| Formula | Symmetry | System | observed | Functional | Remark | EA [eV] |
|---|---|---|---|---|---|---|
| CsAlCl4 | Pnma | (100) surface, 11.6 Å film | - | LDA | - | 2.29 |
| ordered WS₁.₅Se₀.₅ | Cm, monoclinic | 2D form, thickness 1 layer | - | r2SCAN+rVV10 | doubtful | 4.00 |
| Sr₂SbBr | I4₁/amd, tetragonal | (1 0 1) face, 11.6-Å-thick slab | - | GGA-PBEsol | - | 1.87 |
| GeSiS₃ | P2₁/c, monoclinic | 2D form, 2-layer | - | r²SCAN | - | 3.50 |
| TiCaF₆ | C2/m, monoclinic | (0 1 0) face, 11.6-Å-thick slab | - | SCAN+rVV10 | - | 4.73 |
| Sn3Ge2Si | I-4m2 | (100) surface, 6.5 Å film, hydrogen-capped | - | r2SCAN+D3(BJ) | - | 3.35 |
| ordered PbS₀.₂₅Te₀.₇₅ | C2/m, monoclinic | (1 0 0) face, 21.8-Å-thick slab | - | r²SCAN | - | 4.19 |
| BiAgSrBa | F4̄3m, cubic | (1 1 0) face, 5.7-Å-thick slab | - | r2SCAN+SOC | - | 2.55 |
| Tl2HgBr4 | C2/m | (110) surface, 8.4 Å film | - | HSEsol | - | 3.18 |
| Hf2SnSe6 | P-31m | sheet, 3 layers | - | HSE06+D3 | - | 5.58 |
| OsBa₂H₆ | Fm3̄m, cubic | (1 1 1) face, 9.2-Å-thick slab | - | GGA-PBEsol | - | 0.98 |
| InAs | P42/mnm | (001) surface, 10.8 Å film | InAs (cubic, F-43m): electron affinity = 4.9 eV | HSEsol | - | 4.43 |
| ZnBaO₂ | Pnma, orthorhombic | (1 0 0) face, 9.0-Å-thick slab | - | HSE | - | 1.51 |
| Y2Sc4Sn3O2 | I4/mmm | (101) surface, 8.5 Å film | - | GGA-PBEsol | - | 2.88 |
| ZnCaAsCl | R3̄m, rhombohedral | 2D form, thickness 1 layer | - | LDA | - | 3.77 |
| CuC₄N₂H₄Cl₂ | C2/m, monoclinic | 2D form, thickness 1 layer | - | r2SCAN+D3(BJ)-ATM | - | 4.62 |
| PdBa₂PH | P2₁/m, monoclinic | (0 1 0) face, 8.8-Å-thick slab | - | HSE | - | 1.27 |
| ordered PbS₀.₅Se₀.₂₅Te₀.₂₅ | R3̄m, rhombohedral | (101̄0) face, 6.2-Å-thick slab | - | GGA-PBEsol | - | 4.24 |
| CeCs₂Cl₆ | Fm3̄m, cubic | (1 1 1) face, 12.2-Å-thick slab | - | r2SCAN+D4 | - | 5.28 |
| Cu₂SiS₃ | Cmc2₁, orthorhombic | (1 0 0) face, 16.2-Å-thick slab | - | r²SCAN | - | 3.45 |
| Al₂BAs₃ | Imm2, orthorhombic | (0 1 0) face, 22.8-Å-thick slab | - | GGA-PBEsol | - | 4.12 |
| CdHg2Zn2S5 | R3m | (11-20) surface, 4.0 Å film | - | r²SCAN | - | 3.85 |
| Zn₆S₅Se | P31m, trigonal | (101̄0) face, 17.2-Å-thick slab | - | GGA-PBEsol | - | 3.71 |
| AcAt₃ | - | (0001) slab, thickness ~12 Å, I replacing the outermost At atoms | - | optB86b-vdW | - | 3.28 |